First-principles data

| Compound | Case | Theory | Relative change in volume ΔV/V$_{0}$ [%] |
|---|---|---|---|
| 1T-SnSSe | at p = 1.5 GPa | PBE+D3(BJ) | -4.275 |